First-principles data

PtAg4 [I4/m] by PET-OMat-S (machine-learned potential) -> shear modulus (VRH average) 31.89 GPa, E$_{VRH}$ 87.26 GPa, elastic stiffness coefficient c$_{11}$ 147.1 GPa, elastic stiffness coefficient c$_{12}$ 90.17 GPa, elastic stiffness coefficient c$_{13}$ 95.53 GPa, elastic stiffness coefficient c$_{33}$ 137.3 GPa